First-principles data

We ran vdW-DF3-opt2 on W2PtAg (#38) and found that its density of electronic states g(E) within roughly 0.2 eV on either side of the Fermi level is 0.837 states/eV per atom. When Na3AgI3Br (#221) is calculated with WC (remark: doubtful), the harmonic average of the effective mass of holes over crystal directions is 0.456 m0.